monoclinic Y₂HfSi in Cm | r2SCAN meta-GGA | maximum local moment m_max 0.36 Bohr magnetons | net magnetization 0.00 T | Fermi-level spin polarization magnitude 0.00 %